When ZrTaSn (P4/nmm) is calculated with r2SCAN, the formation energy from the elements is -0.38 eV/atom.
We ran r²SCAN+rVV10 on RaBrCl (Pnma) and found that its formation energy from the elements is -2.78 eV/atom.